| Crystal | Space group | Functional | Result |
|---|---|---|---|
| orthorhombic Al₄FeCa | Pmma, No. 51 | DFT (r2SCAN) | elastic constant C11 151 GPa; elastic constant C12 62.0 GPa; elastic constant C13 26.3 GPa; elastic constant C22 125 GPa; elastic constant C23 44.8 GPa; elastic constant C33 123 GPa |
| orthorhombic zinc diphosphide (ZnP₂) | Pna2₁, No. 33 | DFT (r2SCAN) | elastic constant C11 136 GPa; elastic constant C12 48.8 GPa; elastic constant C13 48.8 GPa; elastic constant C22 129 GPa; elastic constant C23 55.5 GPa; elastic constant C33 124 GPa |
| orthorhombic Y₂CaTe₄ | Imma, No. 74 | r²SCAN+rVV10 | elastic constant C11 74.4 GPa; elastic constant C12 28.2 GPa; elastic constant C13 12.6 GPa; elastic constant C22 62.0 GPa; elastic constant C23 13.2 GPa; elastic constant C33 96.4 GPa |
| cubic IrZrMg₂ | F-43m, No. 216 | DFT (r2SCAN) | elastic constant C11 150 GPa; elastic constant C12 99.7 GPa; elastic constant C44 50.9 GPa |
| hexagonal Fe₃MnNb₂ | P6₃/mmc, No. 194 | DFT (r2SCAN) | elastic constant C11 303 GPa; elastic constant C12 107 GPa; elastic constant C13 86.2 GPa; elastic constant C33 310 GPa; elastic constant C44 75.4 GPa |
| monoclinic Au₂Ca₃Sb₂ | C2/m, No. 12 | r²SCAN+rVV10 | elastic constant C11 94.5 GPa; elastic constant C12 40.6 GPa; elastic constant C13 39.8 GPa; elastic constant C22 96.8 GPa; elastic constant C23 33.1 GPa; elastic constant C33 86.7 GPa |
| monoclinic Ba₂GeSe₂S₂ | P2₁/m, No. 11 | r²SCAN+rVV10 | elastic constant C46 -1.9 GPa |
| triclinic CoGd₇I₁₂ | P1, No. 1 | r²SCAN+rVV10 | elastic constant C44 15.5 GPa; elastic constant C55 13.3 GPa; elastic constant C66 13.1 GPa; elastic constant C14 1.3 GPa; elastic constant C15 0.0 GPa; elastic constant C16 -1.5 GPa |
| rhombohedral Nb₃AsP₆O₂₄ | R3, No. 146 | DFT (r2SCAN) | elastic constant C11 101 GPa; elastic constant C12 31.7 GPa; elastic constant C13 36.2 GPa; elastic constant C33 69.1 GPa; elastic constant C44 43.4 GPa; elastic constant C14 -10.3 GPa |
| triclinic MoO₅S | P-1, No. 2 | r²SCAN+U | elastic constant C45 -39.9 GPa; elastic constant C46 26.1 GPa; elastic constant C56 -22.8 GPa |
| monoclinic Au₂CaF₁₂ | C2, No. 5 | r²SCAN+rVV10 | elastic constant C46 -3.1 GPa |
| orthorhombic Ru₂CaC₂ | Fddd, No. 70 | DFT (r2SCAN) | elastic constant C44 51.7 GPa; elastic constant C55 85.0 GPa; elastic constant C66 91.1 GPa |